{"formula": "tetragonal (P42/nmc) Hf0.5Zr0.5O2 with Y on 6.25% of the cation sites and compensating vacancies on 1.56% of the O sites", "case": "clamped to the polar phase's (001) plane at -2% biaxial strain, in its own lowest orientation, one quasi-random Hf15Zr15Y2O63 cell", "xc": "r2SCAN+rVV10", "ECN of O": 3.5, "mean bond length at O sites [angstrom]": 2.150}
{"formula": "polar orthorhombic (Pca21) Hf0.5Zr0.5O2 with Sb on 12.5% of the cation sites and compensating vacancies on 3.12% of the O sites", "case": "stress-free, one quasi-random Hf14Zr14Sb4O62 cell", "xc": "r2SCAN+rVV10", "ECN of O": 3.2, "mean bond length at O sites [angstrom]": 2.130}
{"formula": "cation-anion co-doped ZrO2 (Nb on 12.5% of metal sites, N on 6.25% of anion sites) in the antipolar orthorhombic Pbca phase", "case": "relaxed lattice parameters and positions (zero stress), one Zr28Nb4O60N4 SQS, no configurational averaging", "xc": "r2SCAN+rVV10", "ECN of O": 3.4, "mean bond length at O sites [angstrom]": 2.140}
{"formula": "polar orthorhombic (Pca21) Hf0.5Zr0.5O2 with Sc on 6.25% of the cation sites and compensating vacancies on 1.56% of the O sites", "case": "clamped to the polar phase's (111) plane at 0% biaxial strain, in its own lowest orientation, one quasi-random Hf15Zr15Sc2O63 cell", "xc": "r2SCAN+rVV10", "ECN of O": 3.4, "mean bond length at O sites [angstrom]": 2.135}
{"formula": "wurtzite-structure ZnO containing 8.33 at.% sodium and 8.33 at.% gallium relative to total cations", "case": "relaxed lattice parameters and positions (zero stress), one Zn40Na4Ga4O48 SQS, no configurational averaging", "xc": "r2SCAN+rVV10", "ECN of O": 3.8, "mean bond length at O sites [angstrom]": 1.960}
{"formula": "Ti-doped m-Hf0.5Zr0.5O2 (P21/c), 6.25 cat% Ti", "case": "polar-phase (111) in-plane lattice, ε∥ = -1%, this phase in its lowest-energy epitaxial orientation, single quasirandom Hf15Zr15Ti2O64 supercell", "xc": "r2SCAN+rVV10", "remark": "the monoclinic phase is strongly distorted", "ECN of O": 3.2, "mean bond length at O sites [angstrom]": 2.109}
{"formula": "(Al,Nb)-codoped HfO2 in the non-polar Pbcn phase, with Al on 3.12% and Nb on 3.12% of cation sites", "case": "relaxed lattice parameters and positions (zero stress), one Hf30AlNbO64 SQS, no configurational averaging", "xc": "r2SCAN+rVV10", "ECN of O": 2.9, "mean bond length at O sites [angstrom]": 2.071}
{"formula": "Mn-doped antipolar orthorhombic Pbca Hf0.5Zr0.5O2 with 3.12% Mn on the cation sites and 1.56% charge-compensating O vacancies on the O sites", "case": "relaxed lattice parameters and positions (zero stress), one Zr16Hf15MnO63 SQS, no configurational averaging", "xc": "r2SCAN+rVV10", "ECN of O": 3.4, "mean bond length at O sites [angstrom]": 2.137}
{"formula": "tetragonal (P42/nmc) ZrO2 co-doped with 6.25 at.% In and 6.25 at.% Nb (cation basis)", "case": "relaxed lattice parameters and positions (zero stress), one Zr28In2Nb2O64 SQS, no configurational averaging", "xc": "r2SCAN+rVV10", "ECN of O": 3.2, "mean bond length at O sites [angstrom]": 2.134}
{"formula": "polar orthorhombic (Pca21) Hf0.5Zr0.5O2 with Gd on 6.25% of the cation sites and compensating vacancies on 1.56% of the O sites", "case": "(001) film, -3% epitaxial strain, one Hf15Zr15Gd2O63 SQS supercell", "xc": "r2SCAN+rVV10", "ECN of O": 3.4, "mean bond length at O sites [angstrom]": 2.116}
{"formula": "ZB GaN:Be,O (2.08% of cations replaced by Be, 2.08% of anions by O)", "case": "relaxed lattice parameters and positions (zero stress), one Ga47BeN47O SQS, no configurational averaging", "xc": "r2SCAN+rVV10", "ECN of O": 3.7, "mean bond length at O sites [angstrom]": 1.984}
{"formula": "antipolar orthorhombic ZrO2 (Pbca) with 3.12 cat.% Y, 3.12 cat.% Ga and charge-compensating oxygen vacancies (1.56% of O sites)", "case": "relaxed lattice parameters and positions (zero stress), one Zr30YGaO63 SQS, no configurational averaging", "xc": "r2SCAN+rVV10", "ECN of O": 3.4, "mean bond length at O sites [angstrom]": 2.140}
{"formula": "Mg- and W-codoped o-ZrO2 (Pca2₁), Mg at 3.12% and W at 3.12% of the cation sublattice", "case": "relaxed lattice parameters and positions (zero stress), one Zr30MgWO64 SQS, no configurational averaging", "xc": "r2SCAN+rVV10", "ECN of O": 3.3, "mean bond length at O sites [angstrom]": 2.132}
{"formula": "polar orthorhombic (Pca21) Hf0.5Zr0.5O2 with Zn on 3.12% of the cation sites and compensating vacancies on 1.56% of the O sites", "case": "(111) film, 0% epitaxial strain, one Zr16Hf15ZnO63 SQS supercell", "xc": "r2SCAN+rVV10", "ECN of O": 3.4, "mean bond length at O sites [angstrom]": 2.134}
{"formula": "Al,Gd-codoped t-HfO2 (P42/nmc) with 3.12% Al and 3.12% Gd on the cation sublattice and 1.56% of O sites vacant for charge compensation", "case": "relaxed lattice parameters and positions (zero stress), one Hf30AlGdO63 SQS, no configurational averaging", "xc": "r2SCAN+rVV10", "remark": "the tetragonal cell is distorted, and is tetragonal only on average", "ECN of O": 3.2, "mean bond length at O sites [angstrom]": 2.119}
{"formula": "antipolar orthorhombic (Pbca) Hf0.5Zr0.5O2 with Si on 6.25% of the cation sites", "case": "clamped to the polar phase's (001) plane at -1% biaxial strain, in its own lowest orientation, one quasi-random Hf15Zr15Si2O64 cell", "xc": "r2SCAN+rVV10", "ECN of O": 3.2, "mean bond length at O sites [angstrom]": 2.094}